ordered GaP$_{0.2}$As$_{0.2}$Sb$_{0.6}$ (#160) by PET-OMat-S (machine-learned potential) -> lowest ω$_{opt}$(Γ) (< 0 if imaginary) 34.23 cm⁻¹
Ba4PoTe3 (Pm-3m) by r2SCAN+D4 -> lowest ω$_{opt}$(Γ) (< 0 if imaginary) 38.09 cm⁻¹, orientationally averaged electronic relative permittivity ε$_{r}$,∞ 5.514, mean long-wavelength refractive index 2.348, refractive index difference n$_{e}$ − n$_{o}$ 0.000
SbAsO$_{4}$ (#109) by DFT (PBEsol) -> lowest ω$_{opt}$(Γ) (< 0 if imaginary) -101.8 cm⁻¹
TiS2 (R3m) by GFN1-xTB (tight binding) (remark: doubtful: it relaxed to a cell whose proportions differ from the given one's by over 8%) -> lowest ω$_{opt}$(Γ) (< 0 if imaginary) 145.9 cm⁻¹
LaPdCu$_{4}$ (#65) by MACE-MPA-0 (machine-learned potential) -> lowest ω$_{opt}$(Γ) (< 0 if imaginary) 45.35 cm⁻¹
MgC$_{2}$ (#136), -0.5% biaxial strain in the (001) plane by DFT-LDA -> lowest ω$_{opt}$(Γ) (< 0 if imaginary) -114.0 cm⁻¹, orientationally averaged electronic relative permittivity ε$_{r}$,∞ 4.365, mean long-wavelength refractive index 2.089, refractive index difference n$_{e}$ − n$_{o}$ -0.170
Nb7Cu (P4/mmm) by DFT (PBEsol) -> lowest ω$_{opt}$(Γ) (< 0 if imaginary) 93.48 cm⁻¹
Ba2MgTe2Cl2 (I4/mmm) by r2SCAN meta-GGA -> lowest ω$_{opt}$(Γ) (< 0 if imaginary) -44.59 cm⁻¹, orientationally averaged electronic relative permittivity ε$_{r}$,∞ 4.248, mean long-wavelength refractive index 2.061, refractive index difference n$_{e}$ − n$_{o}$ -0.213
Sc3Zn2Ga (P-3m1) by r2SCAN meta-GGA -> lowest ω$_{opt}$(Γ) (< 0 if imaginary) 102.1 cm⁻¹
Pb$_{2}$HfOS$_{3}$ (#71), on the lattice of Ba2HfOS3 by HSE06 hybrid DFT -> lowest ω$_{opt}$(Γ) (< 0 if imaginary) -135.9 cm⁻¹
Mn$_{4}$Fe (#87), at 6 GPa by MACE-MPA-0 (machine-learned potential) -> lowest ω$_{opt}$(Γ) (< 0 if imaginary) 153.4 cm⁻¹
Be$_{3}$Zn$_{2}$Se$_{5}$ (#160), on the lattice of Be3Zn2S5 by r2SCAN meta-GGA -> lowest ω$_{opt}$(Γ) (< 0 if imaginary) 26.83 cm⁻¹, orientationally averaged electronic relative permittivity ε$_{r}$,∞ 6.067, mean long-wavelength refractive index 2.463, refractive index difference n$_{e}$ − n$_{o}$ 0.033
Cu$_{3}$PSe$_{4}$ (#215), -1% biaxial strain in the (001) plane by SevenNet-l3i5 (machine-learned potential) -> lowest ω$_{opt}$(Γ) (< 0 if imaginary) 36.65 cm⁻¹
BaCuZn$_{2}$ (#160) by PET-OMAD-S (machine-learned potential) -> lowest ω$_{opt}$(Γ) (< 0 if imaginary) 51.89 cm⁻¹
MgZn2Se2Te (Cmc21) by DFT (PBEsol) -> lowest ω$_{opt}$(Γ) (< 0 if imaginary) 41.92 cm⁻¹, direction-averaged lattice contribution to the thermal conductivity at 300 K 7.906 W m⁻¹ K⁻¹, directionally averaged lattice thermal conductivity at 300 K without isotope scattering 8.160 W m⁻¹ K⁻¹
Al$_{3}$B$_{2}$As$_{5}$ (#160), +2.4% biaxial strain in the (10-10) plane, other dimensions held by HSE06 hybrid DFT -> lowest ω$_{opt}$(Γ) (< 0 if imaginary) 58.62 cm⁻¹